Mg3RhIn3Ge2 (P-62m) by r2SCAN -> position of the reflectivity dip 540 nm, reflectance at the local minimum of the reflection spectrum 57 %
rhombohedral Au₂GaBi (R-3m, No. 166) by r2SCAN -> ρλ figure of merit along the worst transport axis 10.0 ×10⁻¹⁶ Ω m²